DFT results

crystal & symmetry & case & theory & remark & magnetic moment per atom [μ_B/atom] \\
\hline
CrMn2Pt & Fm-3m & in the CrMn2Co lattice & PBEsol & doubtful & 1.16 \\
TlErS2 & P63/mmc & - & HSE06 & - & 0.74 \\
Fe2Co7Pt3 & Cm & in the Fe2Co7Ni3 lattice & PBEsol & - & 1.33 \\
Ti4S5Se2Te & P3m1 & in the Mo4S5Se2Te lattice & rev-vdW-DF2 & - & 0.03 \\
Pb2CuFeO3S & P4/nmm & - & MGGAC & - & 0.61 \\
CuCo5 & Cmmm & biaxially strained by +1.5% in the (100) plane & LDA & - & 1.31 \\
FeSnPb & Ima2 & FM state & BLYP & - & 0.73 \\
Ba2PrRuO6 & P4/mmm & +1.5% uniaxial strain along [100] & HSE06 & doubtful & 0.30 \\
SmCo3B & Pm-3m & in the SmRh3B lattice & WC & doubtful & 0.80 \\
Am4AsP3 & Pm-3m & - & LDA & - & 3.00 \\
Rh2Co3 & I4/mmm & - & OFR2 & - & 1.11 \\
H2MnO2 & C2/m & - & SCAN & - & 0.00 \\
TaNbRuCo3 & R3m & - & r2SCAN & - & 0.84 \\
TiTaNiGa5 & P4/mmm & in the TiTaNiAl5 lattice & WC & - & 0.10 \\
Hf3Fe & Pm-3n & - & AM05 & not the ground state & 0.21 \\
Ba2FePtO6 & Fm-3m & biaxially strained by +0.8% in the (110) plane & r2SCAN & - & 0.60 \\
C26H12Br4FeO2S12 & C2/c & ε_biax = +2% in the (001) plane, all other strains zero & rVV10 & - & 0.09 \\
Mn23C6 & Fm-3m & at 1.5 GPa & PBEsol & doubtful & 0.38 \\
MoAg4 & I4/m & - & LDA (VWN) & - & 0.45 \\
VZnGa & P63/mmc & - & PBEsol+SOC & - & 0.34 \\
CeCuHf2N4 & Cmcm & - & HISS & - & 0.12 \\
CsUF6 & R-3 & - & PBEsol+U & - & 0.12 \\
Co3Ag2Cu2 & Cm & 10 GPa & r2SCAN & - & 0.77 \\
TaTiV2Pd12 & I4/mmm & - & PBEsol & - & 0.22 \\